We ran r2SCAN+D3(BJ) on Zn4As2IBr (space group I-4) and found that its harmonic average of the effective mass of holes over crystal directions is 0.601 m_0, its max. Γ phonon freq. (computed cell) is 301.6 1/cm and its mixing energy relative to Zn2AsBr and Zn2AsI in the I-42d structure is 5.040 meV atom⁻¹.